Computed values

Formula; Space group; System; Method; Remark; Energy of substitution [eV]
Y2RuNi; P4/mmm, No. 123; substitutional hafnium on the yttrium site, 1 in every 16 substituted; r2SCAN+SOC; -; -0.46
Co7Al; Fm-3m, No. 225; substitutional gallium on the cobalt site (next to 12 Co), 1 in every 28 substituted; HSE06 hybrid DFT; doubtful: it includes the strain energy of another functional's geometry; -0.90